Compound & Space group & Functional & Bulk modulus [GPa] \\
\hline
La$_{2}$LuZr$_{3}$Ga$_{4}$ & C222, No. 21 & DFT-PBEsol & 78 \\
Sr$_{2}$PtAu$_{3}$ & R-3m, No. 166 & DFT-PBEsol & 96 \\
In$_{4}$PAs$_{3}$ & I-42m, No. 121 & DFT (LDA) & 63 \\
NaAgPtF$_{6}$ & P312, No. 149 & PET-MAD-S 1.6+D3(BJ) (machine-learned potential) & 34 \\
Cr$_{6}$PdPtN$_{2}$ & Fm-3m, No. 225 & MACE-MPA-0 (machine-learned potential) & 151 \\
KGaF$_{3}$ & P-1, No. 2 & PET-MAD-S 1.6 (machine-learned potential) & 24 \\
Pt$_{2}$RhCu$_{3}$ & P4/mmm, No. 123 & MACE-MPA-0 (machine-learned potential) & 169 \\
ZrHfZn & I4mm, No. 107 & DFT (LDA) & 120 \\
CaPd$_{2}$As$_{3}$P & Imm2, No. 44 & PET-MAD-S 1.6 (machine-learned potential) & 75 \\
Co$_{3}$Ni$_{5}$ & P2/m, No. 10 & PET-OMat-S (machine-learned potential) & 189 \\
AgBi$_{3}$S$_{6}$ & P-1, No. 2 & MACE-MPA-0 (machine-learned potential) & 39 \\
Pt$_{2}$Rh$_{3}$Au$_{4}$ & Fmm2, No. 42 & DFT-PBEsol & 223 \\